{"formula": "2H-MoSe2", "sg": "P63/mmc", "case": "Bi on Mo's site", "xc": "r2SCAN+rVV10", "remark": "this charge state isn't settled", "nearest-neighbour Bi–Se distance, charge state 0 [angstrom]": 2.71, "off-centre displacement of the Bi atom at charge 0 [angstrom]": 0.18, "nearest-neighbour Bi–Se distance, charge state -1 [angstrom]": 2.72, "off-centre displacement of the Bi atom at charge -1 [angstrom]": 0.24}
{"formula": "cubic MgZn7Se8", "sg": "F-43m, no. 216", "case": "substitutional Bi impurity at the Mg site (Bi_{Mg}), alloy with ordered site occupancies", "xc": "HSE06", "remark": "this charge state isn't settled", "nearest-neighbour Bi–Se distance, charge state +2 [angstrom]": 2.71, "off-centre displacement of the Bi atom at charge +2 [angstrom]": 0.03}